First-principles data

The intrinsic SF on (111) in gallium arsenide GaAs (F-43m, No. 216) was studied in r2SCAN, where its expansion normal to the fault plane equals 0.033 Å and its electron potential-energy step across the fault, towards the cation face equals -0.001 eV.

Within r2SCAN, the coherent twin interface on the (111) plane in zinc sulfide ZnS (F-43m, No. 216) (rotation twin) is found to have an expansion normal to the fault plane of 0.009 Å and an electron potential-energy step across the fault, towards the cation face of 0.011 eV.

The coherent twin boundary on (10-12) in Sc (P63/mmc) was studied in r2SCAN (remark: rough), where its expansion normal to the fault plane equals -0.10 Å.

Within r2SCAN, the (110) antiphase boundary in zinc telluride ZnTe (F-43m, No. 216) (laterally displaced from the ideal structure) is found to have an expansion normal to the fault plane of 0.132 Å.

The coherent twin interface on the (111) plane in zinc selenide ZnSe (F-43m, No. 216) (rotation twin, with 2×10²⁰ conduction electrons per cubic centimetre) was studied in r2SCAN, where its expansion normal to the fault plane equals 0.013 Å.

The (0001) I1 intrinsic stacking fault in Zr (P6₃/mmc, No. 194) (3% out-of-plane tensile strain, with work against the resulting constant stress counted in the energy) was studied in r2SCAN (remark: rough), where its expansion normal to the fault plane equals 0.04 Å.

Within r2SCAN, the I2 stacking fault on (0001) in a random hcp Ru0.833Pt0.167 alloy (without segregation) (remark: rough) is found to have an expansion normal to the fault plane of 0.08 Å.

The cation-centered coherent twin boundary (CTB) on (111) in niobium carbide NbC (Fm-3m, No. 225) was studied in r2SCAN (remark: rough), where its expansion normal to the fault plane equals 0.04 Å.

Within r2SCAN, the cation-centered coherent twin boundary (CTB) on (111) in scandium nitride ScN (Fm-3m, No. 225) is found to have an expansion normal to the fault plane of 0.091 Å.

hcp Ru₀.₉₁₇Pt₀.₀₈₃ random solid solution with the (0001) plane displaced by (1/2)(1/3)[1-100] (no solute redistribution) was studied in r2SCAN (remark: rough), where its expansion normal to the fault plane equals 0.10 Å.

The twinned slab bounded by two (111) twin boundaries three interplanar spacings apart in Pb (Fm-3m, No. 225) (for the two interfaces together) was studied in r2SCAN (remark: rough), where its expansion normal to the fault plane equals 0.01 Å.

Within r2SCAN, the (110) antiphase boundary in CoAl intermetallic (Pm-3m, No. 221) (R = 1/2[1-11], after lateral translation from the ideal configuration, normal strain ε = +3%, incl. work against the constant normal stress) (remark: rough) is found to have an expansion normal to the fault plane of 0.19 Å.

the midpoint of the slip by 1/6[11-2] on (111) in a random fcc Cu0.917Ga0.083 alloy (without segregation) was studied in r2SCAN (remark: rough), where its expansion normal to the fault plane equals 0.05 Å.

Within r2SCAN, the (110) antiphase boundary in IrAl intermetallic (Pm-3m, No. 221) (R = 1/2[1-11], after in-plane translation from the ideal configuration, in-plane biaxial strain ε = +2%) (remark: rough) is found to have an expansion normal to the fault plane of 0.21 Å.

Within r2SCAN, the coherent twin boundary on (111) in AlSb (F-43m) (a rotation twin, with 10×10²⁰ free holes per cm³) is found to have an expansion normal to the fault plane of 0.021 Å.

Within r2SCAN, the I2 stacking fault on (0001) in a random wurtzite Zn0.833Mg0.167O alloy (no solute redistribution) is found to have an expansion normal to the fault plane of 0.035 Å.

Within r2SCAN, the coherent twin boundary on (111) in Cu (Fm-3m) (under 2% tensile biaxial strain in the plane) (remark: rough) is found to have an expansion normal to the fault plane of 0.01 Å.

Within r2SCAN, the (110) antiphase boundary in gallium antimonide GaSb (F-43m, No. 216) (ε_xx = ε_yy = −2%, with x and y in the plane) is found to have an expansion normal to the fault plane of 0.015 Å.

The (110) antiphase boundary in indium arsenide InAs (F-43m, No. 216) (after lateral rigid-body translation from the ideal structure, 2% in-plane biaxial tensile strain) was studied in r2SCAN, where its expansion normal to the fault plane equals 0.044 Å.

Within r2SCAN, the (0001) stacking fault (5,2) in SiC (P6₃mc, No. 186) (4H polytype, Zhdanov notation read towards the Si face) is found to have an expansion normal to the fault plane of -0.011 Å and an electron potential-energy step across the fault, towards the cation face of -0.194 eV.

The intrinsic SF on (111) in C (Fd-3m, No. 227) (ε_xx = ε_yy = +2%, with x and y in the plane) was studied in r2SCAN, where its expansion normal to the fault plane equals 0.064 Å.

Within r2SCAN, the (110) antiphase boundary in BAs (F-43m, No. 216) (laterally displaced from the ideal structure) is found to have an expansion normal to the fault plane of 0.004 Å.